Calculated properties

At the harmonic transition-state theory on rev-vdW-DF2 level, the decomposition CH$_3$N(CH$_2$)CHCN(CH$_2$)CH$_3$* → CH$_3$N(CH$_2$)CCHN(CH$_2$)CH$_2$* + H* over Ni-terminated δ-Ni$_2$Si(100), indexed with b < a < c (remark: this method missed its lab check on barriers; the barrier may be too low, as DFT didn't follow the whole path) shows a log10 of the forward rate constant in s⁻¹ (200 °C) of 3.0, a log10 of the forward rate constant in s⁻¹ (300 °C) of 4.6, a log10 of the forward rate constant in s⁻¹ (400 °C) of 5.7 and a log10 of the backward rate constant in s⁻¹ (300 °C, per site at unit coverages) of 6.4.
According to a mean-field microkinetic model on RPBE//rev-vdW-DF2 (worse than guessing on published processes), thermal ALD of RhAl on Al/Rh-terminated RhAl(110) from RhCp(CO)2, then AlH(CH3)2 (doses: 10 Pa for 2 s then 100 Pa for 10 s, with 5 s purges) (remark: this model missed its lab check; the model has no sink for the precursor's carbon, so any that stays limits growth; no growth of RhAl, with solid C favoured; that may be false, as this functional puts deposition too far uphill; not yet steady) has a net Al growth per cycle (200 °C) of 0.00 atoms/nm², a net Rh growth per cycle (200 °C) of 0.010 atoms/nm², a net Al growth per cycle (300 °C) of 0.015 atoms/nm² and a net Rh growth per cycle (300 °C) of 0.00 atoms/nm².
At the rev-vdW-DF2//r²SCAN+rVV10 level, the reaction tBuCOOH → O2CtBu* + H* (by O-H scission, opening one of the surface's Si-O bonds; tBuCOOH = pivalic acid) on amorphous SiO$_2$ surface with an OH density of 4.1 nm⁻² (1.45 nm² of surface per supercell) (remark: not checked against measurements; one patch of a glass that a learned potential made; the slab has a lower form) shows a reaction energy (from the separated reactants to the adsorbed products, with the surface annealed) of -0.44 eV.
According to LAK on r²SCAN geometries, a Zn atom (bonded to 4 O at 1.88 to 2.05 Å) in a-In–Ga–Zn–O with cation ratio In:Ga:Zn = 1:3:2 (quenched structure 4, no defects) (remark: such values missed their lab check; a learned potential made the glass) has a quadrupole coupling C_Q of ⁶⁷Zn of -21.2 MHz.
According to HSE06 on r²SCAN geometries, an O atom (bonded to 2 In and 1 Ga; 3.31 Å from the defect) at an O vacancy (charge +2; the missing O was bonded to 1 In and 2 Ga; nearest metals Ga at 1.9 Å, Ga at 2.2 Å, In at 2.3 Å, Zn at 2.8 Å and Zn at 2.9 Å) in amorphous InGaZnO$_4$ (a-InGaZnO$_4$) (remark: such values missed their lab check; a learned potential made the glass) has a quadrupole coupling C_Q of ¹⁷O of 5.48 MHz.
According to ωB97M-V//ωB97X-D3(BJ), the gas-phase ZrCl$_4$···SiH(CH$_3$)$_3$ adduct formed prior to ligand exchange to ZrHCl$_3$ and SiCl(CH$_3$)$_3$ (spin multiplicity 1) (remark: not checked against measurements) has an enthalpy at 298 K relative to the separated reactants of -30.4 kJ/mol.
At the r²SCAN ΔSCF on r²SCAN+rVV10 geometries level, a C atom (in a molecule with no bond to the surface; bonded to 2 O and C) of intact adsorbed CF3COOH on amorphous Al2O3 with 7.2 OH per nm² (coverage 0.90 per nm²) (remark: not checked against measurements; one small patch, and a learned potential made the glass; the surface is metastable, as it has a lower form; at best metastable, as a reacted form is lower) shows an initial-state part of the C 1s shift (relative to C bonded to 2 O and C in gaseous CF3COOH) of -0.30 eV.
According to HSE06 on r²SCAN geometries, an O atom (bonded to 2 Ga and 2 Zn at 1.83 to 2.43 Å) in a-In–Ga–Zn–O with cation ratio In:Ga:Zn = 1:3:6 (quenched structure 4, no defects) (remark: such values missed their lab check; a learned potential made the glass) has a quadrupole coupling C_Q of ¹⁷O of 3.83 MHz.
At the optB88-vdW//rev-vdW-DF2 level, N(CH$_3$)$_3$ loss from AlH(N(CH$_3$)$_3$)* to give AlH* + N(CH$_3$)$_3$* on rhodium (111) (remark: the same calculation in rev-vdW-DF2 missed its lab check) shows an activation barrier from the adsorbed reactant of 1.10 eV.
According to r2SCAN, a pair made of Si on the C site and an interstitial H atom in 4H-carborundum (4H polytype, charge +1, Cs symmetry, local vibrational mode: the highest of 3, mainly a stretch of Si-H) has a share of the mode's kinetic energy (on the defect's H) of 0.97, a share of the mode's kinetic energy (on a Si 1.48 Å from the defect's H) of 0.03 and an angle of the motion from the c axis (for the defect's H) of 55 degrees.
At the PBEsol level, Pca2₁ Hf$_{0.5}$Zr$_{0.5}$O$_2$ with 6.25% Al on cation sites, compensated by vacancies on 1.56% of O sites (biaxially strained (-1%) (111) film, single Hf$_{15}$Zr$_{15}$Al$_2$O$_{63}$ SQS, coherent polarization reversal by exchange of the polar and nonpolar spacer layers) (remark: the same calculation in r2SCAN+rVV10 missed its lab check; real films switch at far lower fields) shows an intrinsic coercive field from the path's steepest slope (forward) of 7.1 MV/cm and an intrinsic coercive field from the path's steepest slope (backward) of 5.3 MV/cm.
At the HSE06 + Boltzmann transport with a constant mean free path level, Al$_9$Rh$_2$ (No. 14) (relaxed using the r2SCAN functional, a the shortest axis and c the longest) (remark: not checked against measurements) shows a transverse orbital magnetoresistance Δρ/ρ (averaged over three axes, with field times mean free path at 100 T nm) of 3.3 %, a transverse orbital magnetoresistance Δρ/ρ (averaged over three axes, with field times mean free path at 1000 T nm) of 66 %, a longitudinal orbital magnetoresistance Δρ/ρ (averaged over three axes, with field times mean free path at 100 T nm) of 2.0 % and a longitudinal orbital magnetoresistance Δρ/ρ (averaged over three axes, with field times mean free path at 1000 T nm) of 32 %.